Simulation summary

Within transition-state theory on rev-vdW-DF2//r2SCAN+rVV10, tetraisopropoxohafnium adsorbed on a full inhibitor layer of (dimethylamino)trimethylsilane (bound by SiMe3(NMe2) + H* → SiC3H9* + C2H7N; 2.5 per nm²) on amorphous HfO2 with 6.7 OH per nm² (1.19 nm² cell, gas at 10 Pa) (remark: not checked against measurements; crowded by its periodic images; one patch of a glass that a learned potential made; with estimated vibrations) is found to have a log10 of the equilibrium fractional coverage by the intact molecule, ignoring reactions (250 °C) of -8.5.
The reaction O-H* + Ru(EtCp)2 → O-Ru(EtCp)* + EtCpH (Ru(EtCp)2 = bis(ethylcyclopentadienyl)ruthenium) at a full inhibitor layer of 2,2,6,6-tetramethyl-3,5-heptanedione (enol) (bound by Hthd + OH* → C11H19O2* + H2O; 1.4 per nm²) on a-SiO2 slab with 4.1 surface OH per nm² (lateral cell area 1.45 nm², under 10 Pa of gas) was studied in transition-state theory on r2SCAN+rVV10 (remark: not checked against measurements; one patch of a glass that a learned potential made; the reference layer relaxed to a lower form; the slab has a lower form; with estimated vibrations), where its log10 of the rate constant of desorption of the gaseous product in s⁻¹ (250 °C) equals 8.0 and its log10 of the reaction probability per collision (250 °C) equals -31.2.
Mo(CO)6 adsorbed on a full inhibitor layer of (dimethylamino)dimethyl(octyl)silane (bound by SiMe2(nOct)(NMe2) → SiC11H26N* + CH3*; 1.3 per nm²), less one molecule per cell, on clean (110) facet of W (slab cell with a surface area of 1.48 nm²) was studied in rev-vdW-DF2//r2SCAN+rVV10 (remark: not checked against measurements), where its molecular adsorption energy (negative if bound) equals -0.48 eV.
The reaction [C4H9S]* + Ta(NtBu)(NMe2)3 → NMe2* + [C4H9S]Ta(NtBu)(NMe2)2 (Ta(NtBu)(NMe2)3 = (tert-butylimido)tris(dimethylamido)tantalum) at a full inhibitor layer of butanethiol (bound by BuSH → C4H9S* + ½ H2; 5.7 per nm²) on clean (0001) facet of Ru (lateral cell area 1.57 nm², under 10 Pa of gas) was studied in transition-state theory on r2SCAN+rVV10 (remark: not checked against measurements; a surface atom is drawn up, over an unknown barrier; from a constrained structure, not a true saddle; with estimated vibrations), where its log10 of the prefactor of the reaction from the adsorbed state in s⁻¹ (250 °C) equals 9.3 and its log10 of the rate constant of the reaction from the adsorbed state in s⁻¹ (250 °C) equals -75.5.
Within transition-state theory on r2SCAN+rVV10, hydridodimethylaluminium adsorbed on a full inhibitor layer of aniline (bound by aniline → C6H6N* + ½ H2; 5.4 per nm²) on bare Cu(111) (1.48 nm² cell) (remark: not checked against measurements; with estimated vibrations) is found to have a Arrhenius activation energy of molecular desorption (250 °C) of 0.32 eV, a log10 of the prefactor of molecular desorption in s⁻¹ (250 °C) of 15.8, a log10 of the rate constant of molecular desorption in s⁻¹ (150 °C) of 12.0 and a log10 of the rate constant of molecular desorption in s⁻¹ (250 °C) of 12.8.
The reaction Ru(acac)2(CO)2 → C12H13O6Ru* + H* (by C-H scission, with the H going to the surface's N; Ru(acac)2(CO)2 = bis(acetylacetonato)dicarbonylruthenium) at a full inhibitor layer of butanethiol (bound by BuSH → C4H9S* + ½ H2; 5.6 per nm²) on clean TiN (100) facet (slab cell with a surface area of 1.78 nm²) was studied in rev-vdW-DF2//r2SCAN+rVV10 (remark: not checked against measurements; from a constrained structure, not a true saddle; the inhibitors move aside, over an unknown barrier; the reference layer relaxed to a lower form), where its transition-state energy (relative to the separated reactants) equals 5.21 eV, its activation barrier (from the adsorbed state) equals 5.61 eV and its shift of the transition-state energy by the inhibitor (inhibited less uninhibited surface, each at its best site) equals 6.74 eV.
The reaction O-H* + GaCl3 → O-GaCl2* + HCl at a full inhibitor layer of (dimethylamino)trimethylsilane (bound by SiMe3(NMe2) + H* → SiC3H9* + C2H7N; 2.7 per nm²) on a-Al2O3 slab with 7.2 surface OH per nm² (lateral cell area 1.11 nm², under 10 Pa of gas) was studied in transition-state theory on optB88-vdW//r2SCAN+rVV10 (remark: not checked against measurements; one patch of a glass that a learned potential made; the slab has a lower form; with estimated vibrations), where its log10 of the reverse rate constant in s⁻¹ (250 °C) equals 8.5, its Arrhenius activation energy of desorption of the gaseous product (250 °C) equals 0.30 eV and its log10 of the rate constant of desorption of the gaseous product in s⁻¹ (250 °C) equals 12.0.
Within r2SCAN+rVV10, the reaction MoF6 → MoF6* (between the inhibitors) at a full inhibitor layer of trimethoxy(propyl)silane (bound by Si(nPr)(OMe)3 → SiC5H13O2* + CH2O* + ½ H2; 2.0 per nm²) on clean (110) facet of Mo (slab cell with a surface area of 1.54 nm²) (remark: not checked against measurements; the adsorbed precursor is ionized, so this holds only at about one per cell; the top may be a constrained point on the way into the layer) is found to have an activation barrier (from the adsorbed state) of 0.25 eV.